According to DFT (r2SCAN), the (0 1 0) surface of iridarsenite (IrAs2) (film thickness 6.1 Å) has a conduction band minimum below the vacuum level of 4.6 eV. According to r²SCAN+D3(BJ), a lonsdaleite-type Sn(0001) slab (11.6 Å layer with hydrogen surface passivation) has a conduction band minimum below the vacuum level of 4.6 eV. At the HSE06@PBE level, the (10-11) surface of Li2ZrN2 (P-3m1) (10.0 Å film) shows a conduction band minimum below the vacuum level of 1.8 eV. At the PBE+D3 level, an orthorhombic AlGa2As3(0 1 0) slab (Imm2, No. 44) (film thickness 12.2 Å) shows a conduction band minimum below the vacuum level of 4.1 eV. According to DFT-PBE, a cubic AgBa2Sb(1 1 0) slab (Fm-3m, No. 225) (film thickness 8.7 Å) has a conduction band minimum below the vacuum level of 2.8 eV. At the HSE06@PBE level, a 2H-Si0.5Ge0.5(10-10) slab (16.9 Å layer with hydrogen surface passivation) shows a conduction band minimum below the vacuum level of 3.4 eV. At the hybrid DFT (HSE06) level, a trigonal Zn2MgSe3(11-20) slab (P3m1, No. 156) (film thickness 6.1 Å) shows a conduction band minimum below the vacuum level of 3.2 eV. At the DFT-PBEsol level, a rhombohedral CdPbTe2(11-20) slab (R-3m, No. 166) (film thickness 9.0 Å) shows a conduction band minimum below the vacuum level of 4.2 eV. According to r²SCAN+rVV10, a 2D sheet of hexagonal InTe (P63/mmc, No. 194) (number of layers: 3) has a conduction band minimum below the vacuum level of 4.1 eV. At the HSE06@PBE level, a 2D sheet of rhombohedral MoS2 (number of layers: 3) (remark: doubtful) shows a conduction band minimum below the vacuum level of 3.8 eV. Experimentally, MoS2 (P63/mmc) has an electron affinity of 4 eV. At the HSE06@PBE level, a diamond cubic Si(1 1 0) slab (11.6 Å layer with hydrogen surface passivation) shows a conduction band minimum below the vacuum level of 3.4 eV. At the DFT-PBE level, a trigonal Al2CaSi2(11-20) slab (P-3m1, No. 164) (film thickness 4.2 Å) shows a conduction band minimum below the vacuum level of 3.7 eV.